Calculated properties

Pd8AgZn2 (C2/m), neutral Pd vacancy (site 2 of 4), 33-atom cell | WC | density of states within about 0.4 eV of the Fermi level: 0.840 states/eV per atom
LaAg3Zn2 (No. 194) | r²SCAN | volume: 20.3 Å³/atom
BiSbS3 (No. 12), 2D sheet, 1 ML | rev-vdW-DF2 | computed band gap: 1.25 eV
CoNiCuAl2 (11-20) (No. 156), thickness t = 5.9 Å | GGA-PBEsol | work function: 4.70 eV